## cubic C (carbon) in Fd-3m, tin–boron complex (Sn(C)–B(C)), charge 0, spin 1/2, about C3v symmetry, nucleus: C with 4 C at 1.52 to 1.55 Å, 2.21 Å from the atom with the most spin, mean of 3 alike
hybrid DFT (HSE06) results
isotropic ¹³C hyperfine coupling a: 36.9 MHz
axial ¹³C hyperfine coupling b (A∥ = a + 2b): 5.34 MHz
net spin on the atom (in its Voronoi cell): 0.043 electrons
net s spin on the atom (in its PAW sphere): 0.006 electrons
net p spin on the atom (in its PAW sphere): 0.024 electrons

## 4H-carborundum in P63mc, scandium–boron complex (Sc(Si)–B(Si)), 4H polytype, charge -1, spin 1/2, on the hexagonal site of Si and the quasi-cubic site of Si, about Cs symmetry, nucleus: C with 4 Si at 1.87 to 1.90 Å, 2.81 Å from the atom with the most spin, mean of 2 alike
r2SCAN on HSE06 geometries results
remark: in a test radical the isotropic part was over 25% off the all-electron value
isotropic ¹³C hyperfine coupling a: 19.6 MHz
axial ¹³C hyperfine coupling b (A∥ = a + 2b): 5.64 MHz